Simulation summary

crystal	space group	case	functional	remark	result
B-Nb2O5	C2/c	Co on Nb's site	r²SCAN with HSE06 band edges	a further charge may be stable; the carriers may be the host's own; a charge may not be stable; this method missed its lab check	highest stable defect charge state 6 e
ferroelectric lithium tantalate	R3c, no. 161	Fe substitutional on Ta (Fe(Ta))	HSE	a charge may not be stable; the carriers may be the host's own; a further charge may be stable; this method missed its lab check	highest stable defect charge state 5 e
YAG (Al5Y3O12)	-	bismuth replacing aluminum, lattice site of multiplicity 16 and Wyckoff letter a, bonded to 6 O, bond lengths averaging 1.92 Å	DD-RSH-CAM	a further charge may be stable	highest stable defect charge state 2 e; minimum stable charge q_min 0.00 e
ordered In₀.₇₅Al₀.₂₅As	P-43m, no. 215	Pd substitutional on In (Pd(In)), alloy with ordered site occupancies	DD-RSH-CAM	a charge may not be stable	highest stable defect charge state 1 e
HfZrO4	P21	Li on Zr's site, an ordered alloy	DD-RSH-CAM	-	highest stable defect charge state 2 e; minimum stable charge q_min -3 e
ordered Mg₀.₅Zn₀.₅Se	P-4m2, no. 115	Pt substitutional on Zn (Pt(Zn)), alloy with ordered site occupancies	HSE	-	highest stable defect charge state 1 e; minimum stable charge q_min -2 e
silicon carbodiimide nitride	Aea2, no. 41	Cd substitutional on Si (Cd(Si))	HSE	a further charge may be stable	highest stable defect charge state 2 e
ordered In₀.₂₅Al₀.₇₅As	P-43m, no. 215	Mg interstitial defect (Mgᵢ), alloy with ordered site occupancies	r²SCAN with HSE06 band edges	a further charge may be stable; a lower state may be missing	highest stable defect charge state 2 e
1T-HfS2	P-3m1	Te on S's site	DD-RSH-CAM	a further charge may be stable	highest stable defect charge state 4 e; minimum stable charge q_min 0.00 e
cadmium telluride	-	Zr substitutional on Cd (Zr(Cd))	DD-RSH-CAM	a further charge may be stable	highest stable defect charge state 2 e; minimum stable charge q_min 0.00 e
ordered Mg₀.₇₅Cd₀.₂₅Te	P-43m, no. 215	Ru substitutional on Cd (Ru(Cd)), alloy with ordered site occupancies	HSE	a charge may not be stable	highest stable defect charge state 2 e
Al₃YN₄	Cm, no. 8	Li substitutional on Y (Li(Y)), alloy with ordered site occupancies	r²SCAN with HSE06 band edges	-	highest stable defect charge state 2 e; minimum stable charge q_min -2 e